Computed values

At the r²SCAN level, AlIn3Ga4As6Sb2 (space group Pm, no. 6) shows an E_form of -0.37 eV per atom.
According to r²SCAN+rVV10, Ca3ZnO (space group Pm-3m, no. 221) has an E_form of -1.35 eV per atom.
At the GGA-PBEsol level, Mg2NbO3 (space group C2/m, no. 12) (remark: doubtful: it relaxed to a cell whose proportions differ from the given one's by over 8%) shows an E_form of -2.24 eV per atom.
At the RPA@r²SCAN level, TiRuCu (space group Cmcm, no. 63) (remark: doubtful: it includes the strain energy of another functional's geometry) shows an E_form of -0.33 eV per atom.
According to HSE06, Fe4MnPd3 (space group P4/mmm) (remark: doubtful: it includes the strain energy of another functional's geometry) has an E_form of -0.21 eV per atom.
At the HSE06 level, Cd4GeTe5 (space group R-3m, no. 166) (remark: doubtful: it includes the strain energy of another functional's geometry) shows an E_form of -0.33 eV per atom.
At the HSE06 level, scandium bismuthide (space group Pm-3m, no. 221) (remark: doubtful: it includes the strain energy of another functional's geometry) shows an E_form of -0.48 eV per atom.
According to GGA-PBEsol, Mg4Bi3SbO14 (space group C2/m, no. 12) has an E_form of -1.58 eV per atom.
According to HSE06, W2Au (space group C2/m, no. 12) has an E_form of 0.43 eV per atom.
According to HSE06, ordered Zr1.5Ti1.5Pb (space group P-6m2, no. 187) (remark: doubtful: it includes the strain energy of another functional's geometry) has an E_form of -0.09 eV per atom.
According to WC, KAg2AsCl6 (space group R-3, no. 148) has an E_form of -0.95 eV per atom.
According to HSE06, Pd7Ag (space group Fm-3m, no. 225) has an E_form of -0.02 eV per atom.